First-principles data

crystal & symmetry & functional & 4d orbital population per Ag atom (occupied states) & occupied Ag 4d band centre relative to the VBM [eV] & 3d orbital population per Co atom (occupied states) & occupied Co 3d band centre relative to the VBM [eV] & 4p orbital population per Br atom (occupied states) & occupied Br 4p band centre relative to the VBM [eV] \\
\hline
AgCo$_2$Br$_6$ & C2/c & r2SCAN+U+rVV10 & 9.6 & -3.34 & 7.3 & -3.67 & 5.5 & -2.14 \\